Formula; Symmetry; Functional; Result
kesterite Cu2ZnGeTe4; -; r²SCAN+rVV10; "states at the Fermi level per eV per atom of its element (Cu 3d) 0.012; states at the Fermi level per eV per atom of its element (Zn 3d) 0.001; states at the Fermi level per eV per atom of its element (Ge 4s) 0.004; states at the Fermi level per eV per atom of its element (Ge 4p) 0.001; states at the Fermi level per eV per atom of its element (Te 5s) 0.00; states at the Fermi level per eV per atom of its element (Te 5p) 0.017"
NaCu2CoF6; P1, no. 1; r²SCAN+U; "states at the Fermi level per eV per atom of its element (Cu 3d) 1.10; states at the Fermi level per eV per atom of its element (Co 3d) 0.016; states at the Fermi level per eV per atom of its element (F 2p) 0.064"
CuNiSe2; P-1; DFT-r2SCAN; "states at the Fermi level per eV per atom of its element (Cu 3d) 0.27; states at the Fermi level per eV per atom of its element (Ni 3d) 0.85; states at the Fermi level per eV per atom of its element (Se 4p) 0.49"
PaAgSbN; P4/nmm, no. 129; DFT-r2SCAN; "states at the Fermi level per eV per atom of its element (Pa 6d) 0.043; states at the Fermi level per eV per atom of its element (Pa 5f) 0.28; states at the Fermi level per eV per atom of its element (Ag 4d) 0.004; states at the Fermi level per eV per atom of its element (Sb 5s) 0.002; states at the Fermi level per eV per atom of its element (Sb 5p) 0.015; states at the Fermi level per eV per atom of its element (N 2p) 0.002"
BaCaPd; Pmma, no. 51; r²SCAN+rVV10; "states at the Fermi level per eV per atom of its element (Ba 5d) 0.50; states at the Fermi level per eV per atom of its element (Ca 3d) 0.12; states at the Fermi level per eV per atom of its element (Pd 4d) 0.038"
V6NiGe; Pm-3; DFT-r2SCAN; "states at the Fermi level per eV per atom of its element (V 3d) 1.09; states at the Fermi level per eV per atom of its element (Ni 3d) 0.49; states at the Fermi level per eV per atom of its element (Ge 4s) 0.021; states at the Fermi level per eV per atom of its element (Ge 4p) 0.20"
SrEuZrTiO6; F-43m, no. 216; DFT-r2SCAN; "states at the Fermi level per eV per atom of its element (Sr 4d) 0.001; states at the Fermi level per eV per atom of its element (Eu 5d) 0.002; states at the Fermi level per eV per atom of its element (Eu 4f) 0.72; states at the Fermi level per eV per atom of its element (Zr 4d) 0.007; states at the Fermi level per eV per atom of its element (Ti 3d) 0.015; states at the Fermi level per eV per atom of its element (O 2p) 0.002"
Co3Si4; C2/m; DFT-r2SCAN; "states at the Fermi level per eV per atom of its element (Co 3d) 0.95; states at the Fermi level per eV per atom of its element (Si 3p) 0.25"
Ni2CuAl; Fm-3m; DFT-r2SCAN; "states at the Fermi level per eV per atom of its element (Ni 3d) 0.64; states at the Fermi level per eV per atom of its element (Cu 3d) 0.12; states at the Fermi level per eV per atom of its element (Al 3p) 0.38"
CaIn8Bi6; R-3, no. 148; r²SCAN+rVV10; "states at the Fermi level per eV per atom of its element (Ca 3d) 0.17; states at the Fermi level per eV per atom of its element (In 5s) 0.20; states at the Fermi level per eV per atom of its element (In 5p) 0.27; states at the Fermi level per eV per atom of its element (Bi 6s) 0.055; states at the Fermi level per eV per atom of its element (Bi 6p) 0.25"
Ag4S2F; Cmcm, no. 63; DFT-r2SCAN; "states at the Fermi level per eV per atom of its element (Ag 4d) 0.13; states at the Fermi level per eV per atom of its element (S 3p) 0.42; states at the Fermi level per eV per atom of its element (F 2p) 0.066"
La3Mg3Ru2; C2/m, no. 12; DFT-r2SCAN; "states at the Fermi level per eV per atom of its element (La 5d) 0.99; states at the Fermi level per eV per atom of its element (La 4f) 0.11; states at the Fermi level per eV per atom of its element (Ru 4d) 0.49"